{"formula": "wurtzite AlN", "sg": "P63mc", "case": "B on Al's site next to a vacancy of Al, charge 0, spin 3/2, about C1 symmetry, nucleus: N with 3 Al at 1.85 Å, 3.42 Å from the atom with the most spin", "xc": "HSE06", "principal ¹⁴N hyperfine value (smallest in size) [MHz]": 2.51, "principal ¹⁴N hyperfine value (middle in size) [MHz]": 2.56, "principal ¹⁴N hyperfine value (largest in size) [MHz]": 24.4, "core-polarization part of the isotropic ¹⁴N hyperfine coupling [MHz]": -7.47}
{"formula": "gaseous IrO2I", "case": "name: iododioxoiridium", "xc": "ωB97M-V//ωB97X-D3(BJ)", "remark": "not checked against measurements; unsure, as CCSD(T) disagrees; probably a little low, as the bonds to iodine come out too short", "vertical electron affinity [eV]": 2.31}
{"formula": "F-covered Al(110) at a coverage of 6.7 F atoms/nm², starting from the clean surface", "case": "reaction HF(g) → F(surface) + 1/2 H2(g), simulation cell with a 0.90 nm² cross-section parallel to the surface", "xc": "RPBE//r2SCAN+rVV10", "remark": "r2SCAN+rVV10 missed its lab check; a rebuilt layer, which a real surface needn't reach", "mean reaction energy (from zero up to this coverage) [eV]": -1.55}
{"formula": "the gas-phase reaction Ge(OtBu)4 + NH3 → Ge(NH2)(OtBu)3 + tBuOH", "xc": "ωB97M-V//PBE0-D3(BJ)", "remark": "not checked against measurements", "reaction enthalpy at 298 K [kJ/mol]": 36.2, "Gibbs energy of reaction at 298 K and 1 bar [kJ/mol]": 20, "Gibbs energy of reaction at 500 K and 1 bar [kJ/mol]": 6, "Gibbs energy of reaction at 700 K and 1 bar [kJ/mol]": -9}
{"formula": "Mo2C", "sg": "Pbcn, no. 60", "experiment": "formation enthalpy = -52.3 kJ/mol (orthorhombic, 298 K)", "xc": "r2SCAN+rVV10 on rescaled r2SCAN geometries", "formation energy [eV per atom]": -0.17}
{"formula": "melt-quenched amorphous InGaZnO4 (quench rate 270 K/ps)", "case": "H atom (of a hydroxyl; nearest O at 1.030 and 1.47 Å; its O has Zn at 1.98 Å (which has 4 O), Zn at 1.99 Å (5 O), In at 2.13 Å (5 O)) at interstitial H (charge +1; as a hydroxyl; nearest metals Zn at 2.4 Å, Zn at 2.5 Å, Zn at 2.6 Å, Ga at 2.6 Å and In at 2.6 Å)", "xc": "r2SCAN", "remark": "such values missed their lab check, which had only other elements; a learned potential made the glass", "quadrupole coupling C_Q of ²H [MHz]": 0.130, "field-gradient asymmetry η": 0.09}
{"formula": "[Ga(C5H7O2)(H2O)4]2+ in water", "case": "octahedral, singlet, ligand bound by 2 carbonyl O; ligand, in any protonation state: acetylacetonate", "xc": "B3LYP-D4/C-PCM with no outer waters", "highest harmonic wavenumber [cm-1]": 3794}
{"formula": "α-cristobalite SiO2(101) with 4.9 single silanols per nm²", "case": "reaction O-H* + SiMeCl3 → O-SiMeCl2* + HCl (first ligand exchange), 1.63 nm² cell", "xc": "HSE06-D3(BJ)//r2SCAN+rVV10", "remark": "r2SCAN+rVV10 missed its lab check on barriers", "activation barrier (from the adsorbed state) [eV]": 0.87, "transition-state energy (relative to the separated reactants) [eV]": 0.28, "reverse barrier (from the adsorbed products) [eV]": 1.28, "overall barrier (largest rise from any state to a later one, desorption included) [eV]": 0.87}